the reaction HCl* → Cl* + H* on Si-terminated NiSi2(111) precovered with 5.2 Cl per nm², 1.15 nm² cell; r2SCAN+rVV10//rev-vdW-DF2 (remark: the same calculation in rev-vdW-DF2 missed its lab check on clean surfaces' barriers; any barrier to entering the layer is left out); E_TS relative to the gas-phase reactant 0.05 eV
HfN (Fm-3m), free-standing wire, 0.43 nm across and running along [110],, wire stoichiometry Hf2N2, 4 atoms in the 1D unit cell; r²SCAN (remark: magnetic here, unlike the bulk, perhaps spuriously); broadened density of states at the Fermi level (E_F in the band gap) 0.000 states/(eV atom)
gaseous AlC12H26NO3 in the saturated vapor over solid Al2(C11H23NO3)2(Me)2 (C11H23NO3 has SMILES COCCN(CC(C)(C)[O-])CC(C)(C)[O-]), P-1 molecular crystal with 1 formula unit in the primitive unit cell; rev-vdW-DF2 (remark: this method missed its lab check on differences between like compounds; melting and decomposition are ignored; this method overstates metal-organics' vapor pressures, on average over tenfold; this functional's sublimation energies depend on the pseudopotentials); mole fraction at T(P_vap = 1 Torr) 0.026
α-cristobalite SiO2(101) with 4.9 single silanols per nm², C atom (in a molecule with no bond to the surface; bonded to H, 2 C and Ir; C-C 1.43 to 1.52 Å, C-Ir 2.12 Å; one of 4 alike) of intact adsorbed (1,5-cyclooctadiene)(ethylcyclopentadienyl)iridium, coverage 0.61 per nm²; HSE06 ΔSCF on r2SCAN+rVV10 geometries (remark: not checked against measurements); core-level C 1s binding-energy shift (relative to C bonded to H, 2 C and Ir in gaseous Ir(EtCp)(cod), a mean over 4 such atoms) 0.15 eV